Computed values

* tetragonal Ba2NiSbN [No. 123]: r2SCAN+rVV10 quadrupole coupling size (Ni) 6.08 MHz, highest NQR line (Ni) 3.04 MHz, field gradient Vzz (Sb) 39.0 ×10²¹ V/m², field gradient's asymmetry (Sb) 0.00, quadrupole coupling size (Sb) 512 MHz, highest NQR line (Sb) 154 MHz
* tetragonal yttrium gallium arsenide Y5Ga2As [No. 140]: r2SCAN quadrupole coupling size (As) 39.9 MHz, highest NQR line (As) 19.9 MHz
* α-LiAlSi2O6: r2SCAN quadrupole coupling size (Al) 2.69 MHz, highest NQR line (Al) 0.717 MHz, field gradient Vzz (Si) -2.77 ×10²¹ V/m², field gradient's asymmetry (Si) 0.29
* tetragonal Ti3MnCo2 intermetallic [No. 123]: r2SCAN quadrupole coupling size (Co) 15.5 MHz, highest NQR line (Co) 3.33 MHz
* triclinic C28H30O2S2 [No. 2]: r2SCAN+rVV10 quadrupole coupling size (S) 26.5 MHz, highest NQR line (S) 13.7 MHz
* tetragonal strontium beryllium nitride SrBe2N2 [No. 140]: r2SCAN quadrupole coupling size (Be) 1.59 MHz, highest NQR line (Be) 0.796 MHz, field gradient Vzz (N) 3.11 ×10²¹ V/m², field gradient's asymmetry (N) 0.39, quadrupole coupling size (N) 1.54 MHz, highest NQR line (N) 1.30 MHz
* Y4Ru2Cu [R-3m]: r2SCAN quadrupole coupling size (Cu) 1.39 MHz, highest NQR line (Cu) 0.694 MHz
* MnGeTeO6 [P-31c]: r2SCAN+U quadrupole coupling size (Ge) 9.90 MHz, highest NQR line (Ge) 1.65 MHz, field gradient Vzz (Te) 4.38 ×10²¹ V/m², field gradient's asymmetry (Te) 0.00, field gradient Vzz (O) -11.2 ×10²¹ V/m², field gradient's asymmetry (O) 0.75
* rhombohedral calcium manganese neptunium oxide Ca2MnNpO6 [No. 148]: r2SCAN+U quadrupole coupling size (Mn) 1.65 MHz, highest NQR line (Mn) 0.494 MHz, field gradient Vzz (O) 3.08 ×10²¹ V/m², field gradient's asymmetry (O) 0.50, quadrupole coupling size (O) 1.91 MHz, highest NQR line (O) 0.547 MHz
* Ba(AsF6)F [P-1]: r2SCAN quadrupole coupling size (As) 2.84 MHz, highest NQR line (As) 1.42 MHz
* orthorhombic manganese tantalum vanadium oxide MnTaV2O8 [No. 65]: r2SCAN+U quadrupole coupling size (Ta) 1361 MHz, highest NQR line (Ta) 277 MHz, field gradient Vzz (V) 5.02 ×10²¹ V/m², field gradient's asymmetry (V) 0.78, quadrupole coupling size (V) 6.32 MHz, highest NQR line (V) 1.26 MHz
* monoclinic Hf2CoNi6 intermetallic [No. 12]: r2SCAN quadrupole coupling size (Co) 3.74 MHz, highest NQR line (Co) 0.769 MHz
* Sc3Ni2Al [Fd-3m]: r2SCAN quadrupole coupling size (Ni) 2.88 MHz, highest NQR line (Ni) 1.44 MHz, field gradient Vzz (Al) -1.61 ×10²¹ V/m², field gradient's asymmetry (Al) 0.00, quadrupole coupling size (Al) 5.69 MHz, highest NQR line (Al) 1.71 MHz
* rhombohedral potassium tantalum tungsten oxide K2Ta3WO12 [No. 166]: r2SCAN quadrupole coupling size (Ta) 501 MHz, highest NQR line (Ta) 107 MHz, field gradient Vzz (W) -3.69 ×10²¹ V/m², field gradient's asymmetry (W) 0.00
* CaCu2Zn2 [I4/mmm]: r2SCAN quadrupole coupling size (Cu) 11.1 MHz, highest NQR line (Cu) 5.55 MHz, field gradient Vzz (Zn) 0.10 ×10²¹ V/m², field gradient's asymmetry (Zn) 0.00, quadrupole coupling size (Zn) 0.309 MHz, highest NQR line (Zn) 0.093 MHz
* TaMn4Ru [F-43m]: r2SCAN quadrupole coupling size (Mn) 36.4 MHz, highest NQR line (Mn) 10.9 MHz, field gradient Vzz (Ru) 1.09 ×10²¹ V/m², field gradient's asymmetry (Ru) 0.20, quadrupole coupling size (Ru) 12.1 MHz, highest NQR line (Ru) 3.60 MHz